Simulation summary

According to rev-vdW-DF2//r2SCAN+rVV10, the reaction [C8H17O3P]H* + Hf(NMe2)4 → [C8H17O3P]Hf(NMe2)3* + HNMe2 (Hf(NMe2)4 = tetrakis(dimethylamido)hafnium) at a full inhibitor layer of octylphosphonic acid (bound by OctPO3H2 + OH* → PC8H18O3* + H2O; 4.1 per nm²) on amorphous SiO$_{2}$ with 4.1 OH/nm² (1.45 nm² surface unit cell) (remark: not checked against measurements; one patch of a glass that a learned potential made; the slab has a lower form) has an apparent activation energy relative to the separated reactants of 1.47 eV and an activation energy from the adsorbed state of 2.14 eV.